barium gadolinium palladium silicide (BaGdPd4Si4) (space group P4/mmm) was studied in r2SCAN meta-GGA, where its bulk modulus K equals 80 GPa.

intermetallic Cu2ZrIn (space group Fm-3m) was studied in DFT (PBEsol), where its bulk modulus K equals 134 GPa.

BaCu3O4 (space group Cmmm) was studied in r2SCAN meta-GGA, where its bulk modulus K equals 88 GPa.

sodium tin oxide (Na4SnO3) (space group Cc) was studied in r²SCAN+rVV10, where its bulk modulus K equals 41 GPa.

D022 TaNi3 (space group I4/mmm) was studied in r2SCAN meta-GGA, where its bulk modulus K equals 244 GPa.

zirconium nitride (Zr4N5) (space group I4/m) was studied in r2SCAN meta-GGA, where its bulk modulus K equals 211 GPa.

Within r2SCAN meta-GGA, Na2MnGeO4 (space group Pc) is found to have a bulk modulus K of 74 GPa.

Cs2GeTe3O12 (space group R-3m) was studied in r2SCAN meta-GGA, where its bulk modulus K equals 137 GPa.

Within r²SCAN+U, NiMn2V3(PO4)6 (space group R3) is found to have a bulk modulus K of 136 GPa.

Within r2SCAN meta-GGA, MgPd2Si (space group Fm-3m) is found to have a bulk modulus K of 146 GPa.

Within r2SCAN meta-GGA, lanthanum gallium telluride (LaGaTe2) (space group P2_1/m) is found to have a bulk modulus K of 47 GPa.

Within r²SCAN+rVV10, scandium hafnium oxide (Sc3HfO) (space group P4/mmm) is found to have a bulk modulus K of 94 GPa.

strontium calcium vanadium oxide (SrCa2V2O8) (space group R-3) was studied in r²SCAN+U, where its bulk modulus K equals 99 GPa.

Rh2TeO6 (space group Pnnm) was studied in r²SCAN+U, where its bulk modulus K equals 210 GPa.

Within r²SCAN+U, Cs2KCuF6 double perovskite is found to have a bulk modulus K of 41 GPa.

MgSn2As2 (space group R-3m) was studied in r²SCAN+rVV10, where its bulk modulus K equals 56 GPa.

erbium gallium telluride (Er2GaTe) (space group Cmcm) was studied in r2SCAN meta-GGA, where its bulk modulus K equals 70 GPa.

CsMgVF6 (space group Imma) was studied in r²SCAN+U, where its bulk modulus K equals 57 GPa.

Within r²SCAN+rVV10, wurtzite MgTe (space group P6_3mc) is found to have a bulk modulus K of 38 GPa.

lithium copper selenide (LiCu2Se2) (space group P-4m2) was studied in r2SCAN meta-GGA, where its bulk modulus K equals 42 GPa.

Within r2SCAN meta-GGA, FeIr (space group P-6m2) is found to have a bulk modulus K of 251 GPa.

W3B2 (space group Cmmm) was studied in r2SCAN meta-GGA, where its bulk modulus K equals 350 GPa.

yttrium nickel germanide (YNi5Ge3) (space group Pnma) was studied in r2SCAN meta-GGA, where its bulk modulus K equals 160 GPa.

manganese vanadium oxide (MnV2O5) (space group Cmcm) was studied in r2SCAN meta-GGA, where its bulk modulus K equals 109 GPa.